At the r2SCAN level, B diffusion along the Σ5 (001) twist grain boundary in fcc Rh (remark: this method missed its lab check; may depend on the cell's width) shows a segregation energy from the Rh lattice interior, most stable bulk site as reference (negative = stable segregation) of -0.95 eV.

According to r2SCAN, an interstitial I atom in tantalum mononitride (TaN) [No. 189] (most stable site, I takes a site of N and pushes that atom out, I next to 5 Ta and 5 N, host Ta/N displaced off the lattice sites, I taken from I2 gas) (remark: not checked against measurements; the small cell strains the interstitial, raising its energy) has a heat of solution without zero-point correction of 12.83 eV and a solution energy E_sol including zero-point energy of 12.87 eV.

At the HSE06 level, Ga-vacancy defect near the interface of a pseudomorphically strained Al₀.₂₅Ga₀.₇₅N epilayer on GaN(0001) (in GaN, 1.6 Å from interface 2 (GaN (0001̄), N face, against Al₀.₂₅Ga₀.₇₅N), 4 N neighbours) (remark: one site in one model; the defect moves or rebonds away from this site; this method missed its lab check) shows an isotropic hyperfine coupling constant A_iso of the 14N nucleus with the most spin density, charge state +2 of 66.3 MHz.

According to r2SCAN, Ar at a vacancy trap on the N sublattice of molybdenum mononitride (MoN) [No. 62] (Ar coordination: 6 Mo + 8 N) has an Ar vibrational energy ħω (lowest of three modes, frozen host lattice) of 36 meV, an intermediate ħω of the three localized Ar modes in a rigid host lattice of 38 meV and a highest of the three localised-mode energies of argon (frozen host) of 39 meV.

At the DD-PBE0 on HSE06 geometries level, an Al substitutional on Ge in hexagonal germanium oxide (charge 0, spin 1/2, about C1 symmetry, nucleus: Al with 4 O at 1.70 to 1.87 Å, part of the defect, 1.87 Å from the atom with the most spin) (remark: HSE06, which gave the structure, may spread the hole too far; the isotropic part lacks core polarization) shows an a_iso(²⁷Al) of -22.3 MHz and a ²⁷Al dipolar hyperfine coupling b (A_∥ = a_iso + 2b) of 1.12 MHz.

At the ωB97M-V//PBE0-D3(BJ) level, the gas-phase reaction [AlMe2Et]2 → 2 AlMe2Et shows a ΔG (298 K, 1 bar) of 19 kJ mol⁻¹, a ΔG (500 K, 1 bar) of -27 kJ mol⁻¹ and a ΔG (700 K, 1 bar) of -72 kJ mol⁻¹.

At the r2SCAN level, a Ga atom (bonded to 6 O; 3.96 Å from the defect) at an O vacancy with one H 3.0 Å away (charge -1; as H on metal; the missing O was bonded to 3 Ga; the metals nearest to the vacant site are Ga at 1.0 Å, Ga at 1.8 Å, Ga at 2.5 Å, Ga at 3.0 Å and Ga at 3.2 Å) in amorphous Ga₂O₃ (remark: such values missed their lab check; a learned potential made the glass; metals trap two of the electrons; includes a lasting rearrangement of the glass) shows a nuclear quadrupole coupling constant C_Q of ⁷¹Ga of 15.6 MHz and an asymmetry parameter η of the electric field gradient tensor of 0.79.

At the binary-encounter-Bethe (BEB) theory on Hartree-Fock orbitals with an ωB97M-V threshold level, gaseous ZnEt2 (name: diethylzinc (DEZ)) (remark: this method missed its lab check) shows a maximum total electron-impact ionization cross section of 14.4 Å².

According to rev-vdW-DF2//r2SCAN+rVV10, the ligand transfer F* + B(CH3)3 → CH3* + BF(CH3)2, which hands CH3 to a top Zr atom (originally bonded to 5 F and 3 O) on fluorinated monoclinic ZrO2(-111), with 18.0 F per nm² (1.33 nm² cell) (remark: r2SCAN+rVV10 missed its lab check on barriers; the starting site has a lower form; the surface is metastable, as it has a lower form) has a barrier height measured from the adsorbed state of 1.28 eV, a transition state energy with respect to the separated reactants of 0.97 eV, a reverse activation energy from the adsorbed products of 0.31 eV and an overall energy barrier, desorption included (largest energy rise from any state to any later state) of 1.28 eV.

At the harmonic transition-state theory on optB88-vdW//rev-vdW-DF2 level, the reaction Ni(acac)2* → Ni(acac)* + acac* on Ni/Si-terminated NiSi(111) precovered with 3.9 CH3 per nm² (1.54 nm² cell, acac: acetylacetonate) (remark: the same calculation in rev-vdW-DF2 missed its lab check on clean surfaces' barriers; the path may rise further; a lower path may have been missed; only an estimate, as no saddle converged; may be too fast, as any rise to the separated fragments isn't counted; DFT didn't follow the whole path) shows a base-10 logarithm of the forward reaction rate constant in s⁻¹ at 200 °C of 10.3, a base-10 logarithm of the forward reaction rate constant in s⁻¹ at 300 °C of 10.9 and a base-10 logarithm of the forward reaction rate constant in s⁻¹ at 400 °C of 11.3.

According to r2SCAN, F trapped at a vacancy of N in Ti2AlN [P63/mmc] (F next to 6 Ti) has a Bader charge on F of -0.89 e and a fluorine atomic volume V from Bader partitioning of 9.2 Å3.

According to HSE06 on r2SCAN+rVV10 geometries, polar orthorhombic (Pca21) HfO₂ with Nd on 6.25% of the cation sites and compensating vacancies on 1.56% of the O sites (+2% biaxially strained (111) film, disorder represented by a single Hf₃₀Nd₂O₆₃ SQS, concerted polarization flip along the tetragonal pathway) (remark: not checked against measurements; the tetragonal structure is no minimum here, so the path may pass by others) has a ferroelectric switching barrier of 59.0 meV per formula unit.

At the HISS level, O-vacancy defect near the interface between SiO₂ and Ge(001) (0.4 Å into Ge from interface 2, 2-fold Ge-coordinated site) (remark: one site in one model; shallow levels aren't counted) shows a q for all E_F within the Ge band gap of 0.00 e.

At the HSE06 ΔSCF on r2SCAN+rVV10 geometries level, an F atom (bonded to Si of the surface) of reacted WF6 (split into F5W (on Ge and Si) and F (on Si)) on Si₀.₅Ge₀.₅(100)-p(2×2) (clean, asymmetric-dimer model) (adsorbed at an areal density of 0.82/nm²) (remark: not checked against measurements; one random arrangement of the alloy; other products may be lower; less sure, as electrons probably drifted into a level that the hole pulls down) shows a F 1s core-level shift (CLS) from the line of F bound to W in gas-phase WF₆ of -3.32 eV.

At the r2SCAN+rVV10 level, wurtzite AlN with carbon and oxygen impurities occupying 2.08% and 2.08% of the anion sublattice, respectively (zero stress, Al₄₈CN₄₆O supercell, homogeneous polarization switching via the layered hexagonal phase) shows a V/N_cation at the transition state of 19.64 Å3, a c/a ratio at the saddle point of 1.303 and a calculated electronic band gap (at the transition state) of 3.84 eV.

According to PBEsol on HSE06 geometries, a Ca substitutional on Al neighboring the N vacancy in wurtzite aluminium nitride [No. 186] (charge state -1, total spin 1/2, approximate point group C1) has a spin population summed over all Al atoms of 0.60 electrons, a spin population summed over all Ca atoms of 0.14 electrons and a spin population summed over all N atoms of 0.26 electrons.